V3CrS6 (P-1) was studied in r2SCAN meta-GGA, where its bulk elastic modulus equals 69 GPa.